Calculated properties

rock-salt ZnO in No. 225, (110) face, 6.1 Å film by PBE => surface energy per unit area 1.29 J m⁻²
KLaTiO4 in P4/nmm, (100) surface, 9.5 Å film by PBEsol => surface energy per unit area 0.87 J m⁻²
NaBiS2 in No. 166, (11-20) face, 8.0 Å film by PBE+D3(BJ) (remark: doubtful: it includes the strain energy of another functional's geometry) => surface energy per unit area 0.63 J m⁻²
Ti2HgSn in Pmmm, (110) surface, 7.3 Å film by PBEsol => surface energy per unit area 1.27 J m⁻²
Sr2CuO3 in Immm, (100) surface, 7.1 Å film by PET-OMat-S (machine-learned potential) => surface energy per unit area 1.14 J m⁻²
Cd2ZnTe3 in No. 44, (010) face, 13.5 Å film by optB88-vdW (remark: doubtful: it includes the strain energy of another functional's geometry) => surface energy per unit area 0.34 J m⁻²
W, (110) face, 6.7 Å film by WC (remark: doubtful: it includes the strain energy of another functional's geometry) => surface energy per unit area 3.61 J m⁻² [observed: W (Im-3m): mean surface energy 2.9 J/m² (crystal-vapor)]
Ga2Al3As5 in R3m, (11-20) surface, 8.1 Å film by LAK (remark: doubtful: it includes the strain energy of another functional's geometry) => surface energy per unit area 0.81 J m⁻²
Co2NiCu2 in No. 71, (001) face, 12.4 Å film by PBEsol => surface energy per unit area 3.22 J m⁻²
NiCuAl in I4mm, (110) surface, 12.3 Å film by MACE-MPA-0 (machine-learned potential) => surface energy per unit area 1.41 J m⁻²
wurtzite GaP, (11-20) face, 3.8 Å film by PBE (remark: doubtful: it includes the strain energy of another functional's geometry) => surface energy per unit area 0.59 J m⁻² [observed: GaP (F-43m): surface energy 2 J/m² (single crystal, (111) face, indentation bend fracture)]
CuTaO3 in No. 167, (11-20) face, 10.3 Å film by PET-OMat-S (machine-learned potential) => surface energy per unit area 0.71 J m⁻²